{"compound": "hydroxylated α-cristobalite SiO2(101) (single silanols, 4.9 OH/nm²)", "system": "C atom (bonded to 3 H and Al) of intact adsorbed AlMe, coverage 0.61 × 10¹⁴ cm⁻²", "method": "HSE06 ΔSCF on r2SCAN+rVV10 geometries", "remark": "its lab check passed, but had no case like this", "C 1s core ionization energy (relative to the vacuum level of the surface with no adsorbate, calibrated using one experimental peak) [eV]": 288.37}
{"compound": "bare Ru(0001)", "system": "C atom (in C6H7; bonded to H and 2 C, and to Ru of the surface; one of 4 alike) of reacted Pt(MeCp)Me3 (split into C2H6Pt (on Ru), C6H7 (on Ru) and CH3 (on Ru)), coverage 0.99 per nm²", "method": "r2SCAN ΔSCF on r2SCAN+rVV10 geometries", "remark": "its lab check passed, but had no case like this; other products may be lower", "C 1s XPS peak position on a Fermi-referenced binding-energy scale calibrated with one measured line [eV]": 284.01}
{"compound": "hydroxylated monoclinic HfO2(-111), with 2.3 terminal OH and 2.3 bridging OH per nm²", "system": "C atom (bonded to H, C and N; one of 2 alike) of intact adsorbed 1,3-dimethylimidazol-2-ylidene, coverage 0.76 per nm²", "method": "PBEsol ΔSCF on r2SCAN+rVV10 geometries", "remark": "its lab check passed, but had no case like this", "C 1s core ionization energy (relative to the vacuum level of the surface with no adsorbate, calibrated using one experimental peak) [eV]": 291.31}